Simulation summary

Formula & Symmetry & Case & Functional & Remark & Result \\
\hline
InGaZnO₄ (amorphous, low density, 4.75 g/cm³) & - & O atom (bonded to 1 In, 1 Ga and 2 Zn at 1.86 to 2.34 Å), quenched structure 8, no defects & DFT (r2SCAN) & such values missed their lab check; a learned potential made the glass & C_Q(¹⁷O) 2.81 MHz; asymmetry ηQ of the quadrupole coupling tensor 0.78 \\
amorphous In-Zn oxide (In:Zn = 1:3) & - & Zn atom (bonded to 4 O; to 5 O without the defect; 3.71 Å from the defect) at an O vacancy (charge +2; the missing O was bonded to 1 In and 3 Zn; nearest metals Zn at 2.1 Å, In at 2.2 Å, Zn at 2.3 Å, Zn at 2.4 Å and In at 3.4 Å) & DFT (r2SCAN) & not checked against measurements; a learned potential made the glass; includes a lasting rearrangement of the glass; without the cell's charged background, about 0.2 eV higher per unit of positive charge; with the core hole its sign may differ & initial-state Zn 1s core-level shift (CLS) from the mean Zn binding energy in the defect-free film -0.03 eV; Zn 1s binding energy shift in the initial-state approximation, relative to the same atom without the defect 0.45 eV \\
OSG network (SiCOH) of composition Si₃₂C₁₆O₄₈H₃₂ whose bridging units are 25% CH₂ & - & one NO molecule, guest in the most stable position of one cell, its centre 2.3 Å from the nearest atom of the empty glass, nearest guest–host pair N–H at 2.57 Å & rev-vdW-DF2 on r2SCAN+rVV10 geometries & not checked against measurements; the glass is a bond-switching model; the search can miss sites where the gas takes an electron or reacts & insertion energy (from the gas phase, negative when bound) -0.26 eV \\
(3 NH₂ + 1 NH₃) per 4 top Al atoms on AlN(0001) & - & MoOCl4 adsorbed, slab cell with a surface area of 1.00 nm² & r2SCAN+rVV10 & an electron probably moves on adsorption; the adsorbed molecule is an ion; the polar slab has an unscreened field & d_min(Cl_molecule–H_surface) 2.58 Å; net charge of the adsorbed molecule by Bader charge analysis -0.47 e \\
P–Cr pair (neutral atoms, isolated) & - & lowest state found, impact parameter b = 0, vs. Ecm & scalar-relativistic CCSD(T) & not checked against measurements; less sure, as one determinant describes the pair poorly & distance of closest approach at 30 eV 1.164 Å \\
O vacancy with added Cl near the amorphous HfO₂/amorphous InGa₃Zn₂O₈ interface & - & depth in a-InGa₃Zn₂O₈ = 0.7 Å, relative to interface 1 & DFT (r2SCAN) & one site in one model; a nearby site is lower; a lower state of another sort isn't counted; a lower structure may be missing; not checked against measurements & Eb(Cl) at EF = EV of a-InGa₃Zn₂O₈ (vs. free Cl atom, Eb > 0 means bound) 0.85 eV; energy released on binding a free Cl atom, with the Fermi level at mid-gap of amorphous InGa₃Zn₂O₈ 1.71 eV; Cl binding energy with EF at the conduction band edge of a-InGa₃Zn₂O₈ (free-atom reference, positive = bound) 2.56 eV \\
gas-phase reaction NH2Cl → NHCl + H & - & - & a collision-limit estimate on r2SCAN-D4//PBE0-D3(BJ) & not checked against measurements & log10 k∞ (s⁻¹), upper bound, 200 °C -23.1; log10 k∞ (s⁻¹), upper bound, 300 °C -16.2; log10 k∞ (s⁻¹), upper bound, 400 °C -11.2 \\
aqueous conversion of [Bi(NH3)5(H2O)3]³⁺ (square antiprismatic, singlet) to [Bi(NH3)5(H2O)2]³⁺ (capped trigonal prismatic, singlet) & - & atom balance closed with H2O(liq) & ωB97M-V/SMD//B3LYP-D4 with 12 explicit outer waters and a learned potential's vibrations & not checked against measurements; unsure by about 10 kJ/mol & Gibbs energy change under standard-state conditions at 25 °C 26.0 kJ mol⁻¹ \\
clean (110) surface of RuAl & - & C atom (bonded to H and 2 C, and to Ru of the surface) of intact adsorbed acetylacetone (enol), adsorption density 1.00 nm⁻² & r2SCAN+rVV10 & - & d(C–H) 1.08 Å; shortest C–C bond 1.43 Å; longest C–C bond length 1.45 Å; C(adsorbate)-Ru(surface) bond distance 2.16 Å; vertical distance above the highest heavy atom of the adsorbate-free surface 2.2 Å \\
dissociation of adsorbed CH₃CH(CH₃)N into adsorbed CH₃C(CH₃)N and H on Cu(111) & - & - & harmonic transition-state theory on RPBE//rev-vdW-DF2 & - & base-10 logarithm of the forward reaction rate constant in s⁻¹ at 200 °C 2.6; base-10 logarithm of the forward reaction rate constant in s⁻¹ at 300 °C 4.5; base-10 logarithm of the forward reaction rate constant in s⁻¹ at 400 °C 5.8; lg(k_rev/s⁻¹) at 300 °C, site-normalised, unit coverages 1.6 \\
Mo (110), bare & - & tetrakis(dimethylamido)molybdenum adsorbed on a full inhibitor layer of aniline (bound by aniline → C6H6N* + ½ H2; 2.6 per nm²), less one molecule per cell,, cell footprint 1.54 nm², gas pressure set to 10 Pa & transition-state theory on r2SCAN+rVV10 & not checked against measurements; its electronic state is in doubt; with estimated vibrations & log10 of the equilibrium site occupancy (fraction of sites) by the intact molecule at 250 °C, neglecting reactions -5.8 \\
transition state of the gas-phase silylation Ta((CH3)3CN)(N(CH3)2)3 + Si2H6 → Ta((CH3)3CN)(N(CH3)2)2(SiH3) + SiH3N(CH3)2 & - & on the singlet potential energy surface & ωB97X-D3(BJ) & - & breaking Ta–N bond length 2.26 Å; breaking-bond Ta-N MBO 0.42; length of the breaking Si–Si bond 2.54 Å; MBO of the breaking Si–Si bond 0.66; incipient Ta–Si bond distance 2.86 Å; BO_Mayer(Ta–Si) of the forming bond 0.41 \\
SiO* dissociation to O* + Si* over Si-terminated TaSi₂(101̄2) & - & - & harmonic transition-state theory on rev-vdW-DF2 & this method missed its lab check on barriers; the surface itself rearranges & lg(k_rev/s⁻¹) at 300 °C, site-normalised, unit coverages 5.4 \\
diamond cubic Si & Fd3̄m & substitutional Au adjacent to substitutional N (Au_Si–N_Si), charge -1, spin 1/2, about Cs symmetry, nucleus: Si with 4 Si at 2.31 to 2.36 Å, 3.83 Å from the atom with the most spin, mean of 2 alike & r2SCAN on HSE06 geometries & - & N↑ − N↓ in the atom's Voronoi cell 0.020 electrons \\
wurtzite AlN co-doped with In (16.7% of cation sites) and Y (16.7% of cation sites) & - & fully relaxed Al₃₂In₈Y₈N₄₈ supercell, one special quasi-random structure & r2SCAN+rVV10 & not checked against measurements & a-axis lattice parameter 3.290 Å; unit-cell dimension along the c axis 5.207 Å \\
aqueous Ge-O scission with NH₃ as the etching species (Ge(OH)₃-OSiH₃ cluster for SiGe oxide) & - & 3 additional explicit water molecules, 1 M etchant, associative mechanism & PBE0-D3(BJ)/SMD//B3LYP-D4 & this method missed its lab check & overall free-energy barrier ΔG‡ (25 °C, largest climb from the reactants or any earlier minimum) 67.0 kJ mol⁻¹; log10 of the Eyring rate constant per bond (s⁻¹) at 25 °C and 1 M etchant 1.1 \\
amorphous In-Zn-O with In:Zn = 1:1 & - & Zn atom (neighbours O at 1.96, 1.98, 2.00 and 2.14 Å; H at 1.72 Å; nearest metal In at 3.06 Å; 1.72 Å from the defect) at interstitial H (charge 0; as H on metal; nearest metals Zn at 1.7 Å, Zn at 1.9 Å, Zn at 2.5 Å, Zn at 3.1 Å and Zn at 3.1 Å) & DFT (r2SCAN) & a learned potential made the glass; the structure isn't a minimum in HSE06; the isotropic part lacks core polarization; this form is never the stable one in HSE06 & Fermi contact term a_iso for ⁶⁷Zn -35.7 MHz; ⁶⁷Zn hyperfine principal value (smallest in magnitude) -18.6 MHz; ⁶⁷Zn hyperfine principal value (intermediate in magnitude) -37.8 MHz; principal ⁶⁷Zn HFCC (largest in magnitude) -50.7 MHz \\
W (110), bare & - & bis(ethylcyclopentadienyl)ruthenium adsorbed on a full inhibitor layer of trimethoxy(propyl)silane (bound by Si(nPr)(OMe)3 → SiC5H13O2* + CH2O* + ½ H2; 2.0 per nm²), slab cell with a surface area of 1.48 nm² & rev-vdW-DF2//r2SCAN+rVV10 & not checked against measurements & molecular ΔE_ads (negative for binding) -0.92 eV \\
Al(CH₃)Cl* fragmentation step giving AlCl* + CH₃* on an Ru(0001) slab & - & - & r2SCAN+rVV10//rev-vdW-DF2 & this method puts whole depositions too far uphill & ΔE of reaction with adsorbates at infinite separation -0.38 eV \\
wurtzite AlN co-doped with Mg (8.33% of cation sites) and Hf (8.33% of cation sites) & - & (0001) thin film under -3% biaxial strain, one quasirandom Al₄₀Mg₄Hf₄N₄₈ supercell & DFT (LDA) & not checked against measurements & longitudinal bulk acoustic wave velocity along the c axis, open circuit 9.61 km s⁻¹ \\
N₂ adsorbed on hydroxylated α-Al₂O₃(0001) with 15.3 × 10¹⁴ bridging OH per cm² & - & non-dissociative adsorption, θ = 0.73 nm⁻² & r2SCAN+rVV10 & - & Bader charge on the adsorbate (net, positive for electron loss) -0.01 e; adsorption-induced vacuum level shift 0.02 eV \\
the aqueous cleavage of the Si-N bond of Si(OH)3-NHSi(OH)3 (a cluster model of silicon nitride) by H3PO4 & - & 3 further explicit waters, etchant at 1 mol/L, associative path & PBE0-D3(BJ)/SMD//B3LYP-D4 & this method missed its lab check; the change with temperature is unreliable; ωB97M-V's Si-N barriers are far below those from measured etch rates & log10 of the Eyring rate constant per bond (s⁻¹) at 80 °C and 1 M etchant 5.9; log10 of the Eyring rate constant per bond (s⁻¹) at 160 °C and 1 M etchant 5.0 \\
RP-phase Sr₂TiO₄ & - & pseudomorphic (001) layer, in-plane strain εxx = εyy = +0.5%, I4/mmm, indexed on the ideal RP cell with b ≥ a & DFT (LDA) & the same calculation in r2SCAN+rVV10 missed its lab check; r2SCAN+rVV10 missed a lab check of how strain shifts anatase's soft mode & polar soft-mode frequency ωSM along a 124 cm^-1; soft-mode frequency (E ∥ b) 124 cm^-1; soft-mode frequency (E ∥ c) 224 cm^-1; relative weight of the soft mode in the phonon part of the permittivity (E ∥ a) 0.80; soft-mode fraction of the ionic dielectric constant along b 0.80; fraction of the c-axis ionic permittivity due to the soft mode 0.31 \\
the reaction AlH(CH3)2* → AlH(CH3)* + CH3* on Al/Ni-terminated NiAl(110) precovered with 12.8 Al per nm² & - & 0.94 nm² cell & optB88-vdW//rev-vdW-DF2 & the same calculation in rev-vdW-DF2 missed its lab check on clean surfaces' barriers; an adsorbed state may be short-lived; the surface itself rearranges & activation energy of the reverse reaction from the separately adsorbed products 0.21 eV \\
GaAs (F-43m) with Sn on 3.7% of the Ga sites (8.1×10²⁰ cm⁻³) & - & periodic array of neutral dopants, at the undoped r2SCAN lattice, no spin-orbit coupling & HSE06 on r2SCAN geometries & not checked against measurements & EV(doped) − EV(undoped) with the host cores aligned -0.052 eV; Bloch character retained by the valence band edge 99 %; proportion of the VBM wavefunction residing on Sn 1.1 %; ΔEC on doping (host-core aligned) -0.139 eV; unfolded spectral weight of the conduction band minimum 91 %; Sn contribution to the conduction band minimum 6.5 % \\
dissociative electron attachment to gas-phase SiF₃(NCO) yielding F⁻ and SiF₂(NCO) & - & - & B2GP-PLYP-D3(BJ)//ωB97X-D3(BJ) & not checked against measurements & Eth (thermochemical, 0 K) 3.59 eV \\
gas-phase formation of Rh(CH₂CHCH₂)₂(SiHCl₂) and CH₃CHCH₂ from Rh(CH₂CHCH₂)₃ and SiH₂Cl₂ by silylation & - & - & ωB97X-D3(BJ) & - & entropy of reaction at 298 K and 1 bar 19.3 J/(mol K); ΔZPE_rxn 3.0 kJ mol⁻¹ \\
amorphous oxide with a metal composition of In:Ga:Zn = 5:1:3 & - & O atom (bonded to 4 In at 2.08 to 2.53 Å), quenched structure 2, no defects & DFT (r2SCAN) & such values missed their lab check; a learned potential made the glass; the sign means little, as η is near 1 & C_Q(¹⁷O) 2.86 MHz; asymmetry ηQ of the quadrupole coupling tensor 0.93 \\
Na–Al pair (neutral atoms, isolated) & - & collision treated classically, repulsive wall only, lowest state found, as a function of relative translational energy & scalar-relativistic LDA & not checked against measurements & MTCS at 100 eV 2.29 Å²; MTCS at 300 eV 1.30 Å²; MTCS at 1000 eV 0.526 Å²; MTCS at 3000 eV 0.210 Å² \\
Br–Sr pair (neutral atoms, isolated) & - & lowest state found, impact parameter b = 0, vs. Ecm & scalar-relativistic ωB97M-V & not checked against measurements & distance of closest approach at 1 eV 2.033 Å; distance of closest approach at 3 eV 1.945 Å; distance of closest approach at 10 eV 1.754 Å; distance of closest approach at 30 eV 1.492 Å; distance of closest approach at 100 eV 1.158 Å; distance of closest approach at 300 eV 0.875 Å \\
gaseous silicon difluoride (SiF2) & - & Si atom (bonded to 2 F), molecule in vacuo & RPBE ΔSCF on r2SCAN+rVV10 geometries & - & Si 2p3/2 XPS binding energy on the vacuum scale with single-line experimental calibration 110.04 eV; XPS chemical shift of Si 2p3/2 vs. Si bonded to 4 H in SiH₄(g) 2.94 eV \\
cubic Pb & Fm3̄m & r²SCAN geometry & r2SCAN + SOC & - & areal ballistic conductance for transport normal to the (001) plane 0.913 ×10¹⁵ S/m²; areal ballistic conductance for transport normal to the (110) plane 0.826 ×10¹⁵ S/m²; areal ballistic conductance for transport normal to the (111) plane 0.871 ×10¹⁵ S/m² \\